Task: estimate the HSE06 result for rhombohedral potassium rhodium selenide KRhSe₂ (R3m) (+3% (0001) biaxial strain).
Answer: calculated lowest direct band-gap energy E_dir 1.753 eV, total energy per atom referenced to zero strain 17.03 meV/atom and average in-plane stress (σ_xx + σ_yy)/2 (tensile > 0) 3.852 GPa

Q: What does HSE06 give for rutile-type iridium oxide (+3% [001] uniaxial strain)?
A: The calculated E_g is 0.00 eV.
As measured, unstrained IrO2 (rutile, P42/mnm) has a band gap of 0 eV (metallic, no gap).

Task: estimate the r2SCAN result for rhombohedral B₇As₂Sb₅ (R3m).
Answer: volume per atom 16.8 A^3/atom

Q: What does PET-OMAD-S (machine-learned potential) give for Pt2CdZn (Pmmm)?
A: The modulus of rigidity (Hill average) is 52.60 GPa, the VRH Young's modulus is 142.9 GPa, the Poisson's ratio (Voigt–Reuss–Hill average) is 0.358, the longitudinal sound velocity v_l (polycrystalline) is 3.940 km/s, the shear sound speed (polycrystalline) is 1.853 km/s and the Θ_D (elastic) is 249.6 K.